vdW-DF2 run on Sc4SnTe7 (P-3m1, No. 164) finished: calculated band-gap energy = 0.64 eV